Calculated properties

crystal	symmetry	method	remark	mh* (harmonic average over directions) [m_0]
AlNO4	P3221	PBE+D3(BJ)	doubtful	5.769
Li₂IBr	P4/mmm, no. 123	LAK	doubtful	1.010